DFT results

HfO2:Sc (Pca2₁, 6.25% cation-site substitution, 1.56% of O sites vacant for charge balance), clamped to the polar phase's (111) plane at -1% biaxial strain, in its own lowest orientation, one quasi-random Hf30Sc2O63 cell; HSE06 on r2SCAN+rVV10 geometries (remark: not checked against measurements); energy relative to the polar Pca21 film -0.9 meV per formula unit
Ca-doped m-ZrO2 (P21/c), 6.25 cat% Ca, with 3.12% compensating O vacancies, clamped to the polar phase's (001) plane at +2% biaxial strain, in its own lowest orientation, one quasi-random Zr30Ca2O62 cell; HSE06 on r2SCAN+rVV10 geometries (remark: not checked against measurements; the polar phase is strongly distorted); energy relative to the polar Pca21 film -81.7 meV per formula unit
antipolar orthorhombic (Pbca) Hf0.5Zr0.5O2 with Sr on 3.12% of the cation sites and compensating vacancies on 1.56% of the O sites, clamped to the polar phase's (111) plane at +3% biaxial strain, in its own lowest orientation, one quasi-random Zr16Hf15SrO63 cell; PBEsol (remark: not checked against measurements); energy relative to the polar Pca21 film 1.0 meV per formula unit
polar orthorhombic (Pca21) Hf0.5Zr0.5O2 with Zn on 3.12% of the cation sites and compensating vacancies on 1.56% of the O sites, clamped to the polar phase's (001) plane at -2% biaxial strain, in its own lowest orientation, one quasi-random Zr16Hf15ZnO63 cell; PBEsol (remark: not checked against measurements); energy relative to the polar Pca21 film -23.4 meV per formula unit
Ba-doped m-Hf0.5Zr0.5O2 (P21/c), 6.25 cat% Ba, with 3.12% compensating O vacancies, clamped to the polar phase's (111) plane at +2% biaxial strain, in its own lowest orientation, one quasi-random Hf15Zr15Ba2O62 cell; LDA (remark: not checked against measurements; the polar phase is strongly distorted); energy relative to the polar Pca21 film -0.9 meV per formula unit
Hf0.5Zr0.5O2, polar orthorhombic phase (Pca21), clamped to the polar phase's (101) plane at +3% biaxial strain, in its own lowest orientation, one quasi-random Hf16Zr16O64 cell; HSE06 on r2SCAN+rVV10 geometries (remark: not checked against measurements); energy relative to the polar Pca21 film 0.0 meV per formula unit
ZrO2:In (Pca2₁, 6.25% cation-site substitution, 1.56% of O sites vacant for charge balance), clamped to the polar phase's (111) plane at -2% biaxial strain, in its own lowest orientation, one quasi-random Zr30In2O63 cell; PBEsol (remark: not checked against measurements); energy relative to the polar Pca21 film -0.1 meV per formula unit
La-doped, O-deficient tetragonal HfO2 (P42/nmc) with La on 6.25% of cation sites and compensating vacancies on 1.56% of O sites, clamped to the polar phase's (111) plane at +3% biaxial strain, in its own lowest orientation, one quasi-random Hf30La2O63 cell; HSE06 on r2SCAN+rVV10 geometries (remark: the same calculation in r2SCAN+rVV10 missed its lab check; the tetragonal cell is distorted, and is tetragonal only on average); energy relative to the polar Pca21 film -3.9 meV per formula unit
Er-doped m-HfO2 (P21/c), 6.25 cat% Er, with 1.56% compensating O vacancies, clamped to the polar phase's (111) plane at 0% biaxial strain, in its own lowest orientation, one quasi-random Hf30Er2O63 cell; PBEsol (remark: not checked against measurements; the monoclinic phase is strongly distorted); energy relative to the polar Pca21 film 33.1 meV per formula unit
antipolar Pbca-ZrO2 with 6.25% of the host cations replaced by cerium, clamped to the polar phase's (001) plane at +2% biaxial strain, in its own lowest orientation, one quasi-random Zr30Ce2O64 cell; LDA (remark: not checked against measurements); energy relative to the polar Pca21 film -16.0 meV per formula unit
antipolar orthorhombic (Pbca) HfO2 with Lu on 6.25% of the cation sites and compensating vacancies on 1.56% of the O sites, clamped to the polar phase's (001) plane at -2% biaxial strain, in its own lowest orientation, one quasi-random Hf30Lu2O63 cell; LDA (remark: not checked against measurements); energy relative to the polar Pca21 film -46.3 meV per formula unit
Er-doped, O-deficient tetragonal ZrO2 (P42/nmc) with Er on 6.25% of cation sites and compensating vacancies on 1.56% of O sites, clamped to the polar phase's (001) plane at -2% biaxial strain, in its own lowest orientation, one quasi-random Zr30Er2O63 cell; LDA (remark: the same calculation in r2SCAN+rVV10 missed its lab check); energy relative to the polar Pca21 film -37.1 meV per formula unit
antipolar ZrO2 (Pbca, No. 61) with 3.12% N occupancy of the anion positions and 1.56% of the O positions unoccupied to compensate, clamped to the polar phase's (001) plane at 0% biaxial strain, in its own lowest orientation, Zr32O61N2 cell; HSE06 on r2SCAN+rVV10 geometries (remark: not checked against measurements); energy relative to the polar Pca21 film -3.5 meV per formula unit
non-polar orthorhombic (Pbcn) HfO2 with Y on 6.25% of the cation sites and Ta on 6.25% of the cation sites, clamped to the polar phase's (001) plane at 0% biaxial strain, in its own lowest orientation, one quasi-random Hf28Y2Ta2O64 cell; PBEsol (remark: not checked against measurements); energy relative to the polar Pca21 film 73.1 meV per formula unit
Ga-doped, O-deficient tetragonal Hf0.5Zr0.5O2 (P42/nmc) with Ga on 12.5% of cation sites and compensating vacancies on 3.12% of O sites, clamped to the polar phase's (001) plane at +2% biaxial strain, in its own lowest orientation, one quasi-random Hf14Zr14Ga4O62 cell; r2SCAN+rVV10 (remark: this method missed its lab check; the polar phase is strongly distorted; the tetragonal cell is distorted, and is tetragonal only on average); energy relative to the polar Pca21 film -12.1 meV per formula unit
monoclinic (P21/c) HfO2 with La on 6.25% of the cation sites and Nb on 6.25% of the cation sites, clamped to the polar phase's (001) plane at -2% biaxial strain, in its own lowest orientation, one quasi-random Hf28La2Nb2O64 cell; PBEsol (remark: not checked against measurements); energy relative to the polar Pca21 film -28.4 meV per formula unit